r2SCAN meta-GGA predicts that the (100) surface of FePt2Ni in I-4m2 (9.3 Å film) has a calculated bandgap energy of 0.0 eV.